Q: What does DFT (PBEsol) give for a (100) slab of monoclinic cobalt monogermanide in C2/m (film 17.0 angstroms in thickness)?
A: The surface energy σ is 2.0 J/m^2.

Task: estimate the r2SCAN meta-GGA result for a (11-20) slab of WSiC2 in P3m1 (film 6.2 angstroms in thickness) (remark: doubtful: it includes the strain energy of another functional's geometry).
Answer: surface energy σ 2.1 J/m^2